Computed values

With DFT-PBEsol, we obtain for WRu3 (I4/mmm) a lowest q = 0 optical phonon frequency ν_opt (minus sign if imaginary) of 121.6 cm-1, a phonon-limited in-plane resistivity ρab at room temperature of 13.85 μΩ cm, a phonon contribution to the c-axis resistivity at room temperature of 12.22 μΩ cm, an electron-phonon coupling parameter of 0.629 and an electron mean free path at room temperature of 5.609 nm.

Calculations on HfNbVN3 (Cm) with DFT-r2SCAN yield a DOS near EF (about ±0.2 eV) of 0.565 states/eV per atom, a direction-averaged Drude plasma frequency of 2.981 eV and an orientationally averaged ρλ figure of merit of 15.03 10⁻¹⁶ Ω m².